crystal	system	functional	effective coordination number of gadolinium	average bond length l_av of Gd [angstrom]	effective coordination number of hafnium	average bond length l_av of Hf [angstrom]	effective coordination number of oxygen	average bond length l_av of O [angstrom]
non-polar orthorhombic (Pbcn) HfO2 with Gd on 6.25% of the cation sites and compensating vacancies on 1.56% of the O sites	clamped to the polar phase's (111) plane at +2% biaxial strain, in its own lowest orientation, one quasi-random Hf30Gd2O63 cell	r²SCAN+rVV10	6.2	2.309	5.8	2.094	2.9	2.102